Calculated properties

According to GGA-PBE, tetragonal Ti₃SnPb₂O₉ (P4/mmm, no. 123) (at a pressure of 8 GPa) has a change in volume of -4.129 %.

According to GGA-PBE, tetragonal Mn₂CuScS₄ (P4/mmm, no. 123) (at a pressure of 4 GPa) has a change in volume of -4.577 %.

At the GGA-PBEsol level, trigonal Mg₃PSb (P3m1, no. 156) (at a pressure of 4 GPa) shows a change in volume of -6.478 %.

According to GGA-PBE, Ti (P6/mmm) (at 2 GPa) has a change in volume of -1.695 %.

At the rev-vdW-DF2 level, trigonal SnSiNSb (P3m1, no. 156) (at a pressure of 2 GPa) shows a change in volume of -6.642 %.

At the PBE+D3(BJ) level, trigonal zirconium ditelluride (P-3m1, no. 164) (at a pressure of 2 GPa) shows a change in volume of -4.738 %.

According to r2SCAN+D3(BJ), tetragonal PbSrBr₄ (P4/nmm, no. 129) (at a pressure of 4 GPa) has a change in volume of -13.26 %.

According to PBE+D3(BJ), SeS (P2) (at 4.5 GPa) has a change in volume of -15.23 %.

According to GGA-PBEsol, paraelectric LiNbO3 (R-3c) (at 5 GPa) has a change in volume of -2.983 %.

According to GGA-PBEsol, tetragonal Al₈CoLu₂ (P4/mmm, no. 123) (at a pressure of 3 GPa) has a change in volume of -2.880 %.

According to GGA-PBE, NaLaZr2O6 (P4/mmm) (at 12 GPa) has a change in volume of -6.465 %.

According to GGA-PBEsol, cinnabar HgTe (P3121) (at 1 GPa) has a change in volume of -2.986 %.

At the GGA-PBE level, Ti6NbN7 (R-3m) (at 3 GPa) shows a change in volume of -1.041 %.

According to PBE+D3(BJ), hexagonal NbBiC₂ (P6₃mc, no. 186) (at a pressure of 0.5 GPa) has a change in volume of -0.988 %.

According to GGA-PBE, Nb2Se5 (I4/mmm) (at 2 GPa) has a change in volume of -4.898 %.

At the PBE+D3(BJ) level, hexagonal B₂NP (P-6m2, no. 187) (at a pressure of 6 GPa) shows a change in volume of -11.81 %.

According to GGA-PBEsol, trigonal AlCu₂Ag (P3m1, no. 156) (at a pressure of 2.5 GPa) has a change in volume of -1.743 %.

At the DFT-LDA level, rutile germanium dioxide (at a pressure of 8 GPa) shows a change in volume of -2.956 %.

At the GGA-PBEsol level, rhombohedral Nb₂LiKO₆ (R32, no. 155) (at a pressure of 12 GPa) shows a change in volume of -7.368 %.

According to GGA-PBEsol, rhombohedral IrCoRu₂Si₈ (R3m, no. 160) (at a pressure of 6 GPa) has a change in volume of -2.978 %.

According to GGA-PBEsol, rhombohedral ordered W₀.₅Mo₀.₅ (R-3m, no. 166) (at a pressure of 9 GPa) has a change in volume of -3.065 %.

According to GGA-PBEsol, PbSi7C8 (P3m1) (at 20 GPa) has a change in volume of -8.115 %.

At the GGA-PBEsol level, rhombohedral AlBN₂ (R3m, no. 160) (at a pressure of 5 GPa) shows a change in volume of -1.902 %.

According to DFT-LDA, tetragonal ordered Hf₀.₅Ti₀.₅O₂ (I-4m2, no. 119) (at a pressure of 5 GPa) has a change in volume of -2.388 %.

At the GGA-PBE level, trigonal Al₂InP₃ (P3m1, no. 156) (at a pressure of 8 GPa) shows a change in volume of -8.556 %.

At the GGA-PBEsol level, trigonal TiHf₂O₆ (P-3m1, no. 164) (at a pressure of 10 GPa) shows a change in volume of -3.478 %.

According to GGA-PBEsol, tetragonal PbSnBa₂O₆ (P4/mmm, no. 123) (at a pressure of 5 GPa) has a change in volume of -3.520 %.

At the GGA-PBE level, rhombohedral CuAg₃Cl₂Br₂ (R-3m, no. 166) (at a pressure of 1 GPa) shows a change in volume of -2.234 %.

At the GGA-PBEsol level, trigonal VGaCGe (P3m1, no. 156) (at a pressure of 3 GPa) shows a change in volume of -4.649 %.

At the GGA-PBE level, trigonal ordered Sn₀.₂Si₀.₈C (P3m1, no. 156) (at a pressure of 3 GPa) shows a change in volume of -1.537 %.

At the GGA-PBEsol level, tetragonal V₂InAgO₆ (P4/mmm, no. 123) (at a pressure of 4 GPa) shows a change in volume of -1.840 %.

At the GGA-PBEsol level, Zn3InAlO6 (R3m) (at 10 GPa) shows a change in volume of -6.075 %.